Q: What does r2SCAN give for CaZnTeO₅ (C2/c)?
A: The me* is 0.39 m_e.